Computed values

compound, symmetry, system, functional, remark, result
BaAl4, I4/mmm, -, PBE, -, mean density of states in a window of roughly ±0.4 eV centred on EF 0.282 states/eV per atom
SiSn, P1, -, LDA, -, mean density of states in a window of roughly ±0.4 eV centred on EF 0.111 states/eV per atom
MoN, P63/mmc, "neutral Mo vacancy (site 2 of 2), 32-atom cell", optB88-vdW, -, mean density of states in a window of roughly ±0.4 eV centred on EF 0.398 states/eV per atom
PtTiSe₂Te₂, Pm, "sulfur atom occupying a selenium lattice site (SSe) (next to 1 Pt and 2 Ti), site fraction 1/8", r²SCAN+rVV10, -, mean density of states in a window of roughly ±0.4 eV centred on EF 0.260 states/eV per atom
Pt8GeSi3, P2/m, "neutral Si vacancy (site 1 of 2), 24-atom cell", PBE, -, mean density of states in a window of roughly ±0.4 eV centred on EF 0.324 states/eV per atom
Ge2Si4C, Cm, -, PBE+D3(BJ), -, mean density of states in a window of roughly ±0.4 eV centred on EF 0.067 states/eV per atom
TaTiCN, R3m, -, RPBE, -, mean density of states in a window of roughly ±0.4 eV centred on EF 0.333 states/eV per atom
Cu2ZnPbS4, I-4, "neutral Cu vacancy (site 1 of 2), 32-atom cell", TPSS, -, mean density of states in a window of roughly ±0.4 eV centred on EF 0.315 states/eV per atom
ordered W₀.₂₅Mo₀.₇₅, P4/mmm, "neutral molybdenum on the tungsten site (MoW), cell size N_atoms = 32", r²SCAN, -, mean density of states in a window of roughly ±0.4 eV centred on EF 0.551 states/eV per atom
Ta, Im-3m, -, PBE, -, mean density of states in a window of roughly ±0.4 eV centred on EF 1.292 states/eV per atom
ZrHf₃C₃N, Pmmm, -, revTPSS, -, mean density of states in a window of roughly ±0.4 eV centred on EF 0.198 states/eV per atom
ordered Sn₀.₂₅Ge₀.₇₅, R3m, "neutral tin vacancy (VSn), cell size N_atoms = 28", PBE+D3(BJ), -, mean density of states in a window of roughly ±0.4 eV centred on EF 0.257 states/eV per atom
Co₄YB, P6/mmm, "calcium atom occupying an yttrium lattice site (CaY) (20-fold site), site fraction 1/6", PBEsol, -, mean density of states in a window of roughly ±0.4 eV centred on EF 1.135 states/eV per atom; spin polarisation near the Fermi level -52.92 %; net spin magnetic moment per cell 21.1 μB; maximum atom-resolved spin moment 1.605 μB
CoNi3Si8, Cmmm, "neutral Ni vacancy (site 1 of 2), 24-atom cell", LDA, -, mean density of states in a window of roughly ±0.4 eV centred on EF 0.266 states/eV per atom
Mg3Al4, C2/m, "Zn substituting for Al (next to 6 Al and 6 Mg), 8.33% Zn", LDA, "doubtful: the cells may differ in a second way, such as a distortion that only some of them made, so their differences needn't come from the stated change", mean density of states in a window of roughly ±0.4 eV centred on EF 0.392 states/eV per atom
Mg₂Cd₄S₃Se₃, P-3m1, "arsenic atom occupying a sulfur lattice site (AsS) (next to 6 Mg), site fraction 1/9", revTPSS, doubtful, mean density of states in a window of roughly ±0.4 eV centred on EF 0.159 states/eV per atom
PbCdTe2, R-3m, "neutral Cd-on-Te antisite, 28-atom cell", PBE, -, mean density of states in a window of roughly ±0.4 eV centred on EF 0.248 states/eV per atom
SnFe₃, P6₃/mmc, "bismuth atom occupying a tin lattice site (BiSn), site fraction 1/6", r²SCAN+rVV10, -, mean density of states in a window of roughly ±0.4 eV centred on EF 0.511 states/eV per atom; spin polarisation near the Fermi level -25.01 %; net spin magnetic moment per cell 46.18 μB; maximum atom-resolved spin moment 2.667 μB
W3MoSi8, Pmmm, "Ni substituting for Si (next to 1 Mo, 5 Si and 4 W), 1 in 16", PBE, -, mean density of states in a window of roughly ±0.4 eV centred on EF 0.360 states/eV per atom
Ti₂CuS₄, I4₁/amd, "platinum atom occupying a titanium lattice site (PtTi), site fraction 1/8", PBE, -, mean density of states in a window of roughly ±0.4 eV centred on EF 0.451 states/eV per atom
NbTaN, P31m, "neutral tantalum vacancy (VTa), cell size N_atoms = 27", r²SCAN, -, mean density of states in a window of roughly ±0.4 eV centred on EF 0.363 states/eV per atom
Hf₂CSn MAX phase, P6₃/mmc, "gallium atom occupying a tin lattice site (GaSn), site fraction 1/8", PBEsol, -, mean density of states in a window of roughly ±0.4 eV centred on EF 0.330 states/eV per atom
ZrTiCN, R3m, "silicon atom occupying a carbon lattice site (SiC), site fraction 1/7", PBEsol, -, mean density of states in a window of roughly ±0.4 eV centred on EF 0.317 states/eV per atom
D03 AlCu₃, -, "neutral aluminum vacancy (VAl), cell size N_atoms = 32", r²SCAN+D3(BJ)-ATM, -, mean density of states in a window of roughly ±0.4 eV centred on EF 0.257 states/eV per atom
HfSiTe, P4/nmm, "neutral tellurium vacancy (VTe), cell size N_atoms = 24", PBE+D3(BJ), -, mean density of states in a window of roughly ±0.4 eV centred on EF 0.328 states/eV per atom
Ag, C2/m, "platinum substitutional (PtAg), 3.7% Pt doping", PBE, "doubtful: the k-mesh, or the interpolation on it, may be too coarse", mean density of states in a window of roughly ±0.4 eV centred on EF 0.270 states/eV per atom
Si₃GeSn₂, Imm2, "neutral tin vacancy (VSn) (next to 2 Si and 2 Sn), cell size N_atoms = 30", PBE, -, mean density of states in a window of roughly ±0.4 eV centred on EF 0.158 states/eV per atom
Ni₉Fe₂Mn, P-3m1, -, PBEsol, -, mean density of states in a window of roughly ±0.4 eV centred on EF 0.793 states/eV per atom; spin polarisation near the Fermi level -36.66 %; maximum atom-resolved spin moment 3.084 μB
ZrNbF6, Fm-3m, "neutral F vacancy, 32-atom cell", PBE, doubtful, mean density of states in a window of roughly ±0.4 eV centred on EF 0.893 states/eV per atom
Rb2SbCl6, Fm-3m, "Br substituting for Cl, 1 in 24", PBE+D3(BJ), doubtful, mean density of states in a window of roughly ±0.4 eV centred on EF 0.247 states/eV per atom
Ni4GeSi3, Pm, -, r²SCAN, -, mean density of states in a window of roughly ±0.4 eV centred on EF 0.275 states/eV per atom
Al₄CuPt₃, R3, "tin atom occupying an aluminum lattice site (SnAl) (next to 1 Cu and 6 Pt), 12.5% Sn doping", PBEsol, -, mean density of states in a window of roughly ±0.4 eV centred on EF 0.261 states/eV per atom